Computed values

At the r2SCAN+rVV10 level, anatase-type TiO2 containing 1 interstitial Li and 1 Ti-site Ga for every 16 formula units (most favorable arrangement found, C2 symmetry, no external stress) (remark: not checked against measurements) shows a smallest lattice constant of 3.789 Å, a length of the second-longest cell vector of 3.789 Å, a longest cell parameter of 9.503 Å, a unit-cell volume per formula unit (V/Z) of 34.10 Å^3 and a maximum deviation of the atoms from their ideal crystallographic positions of 0.07 Å.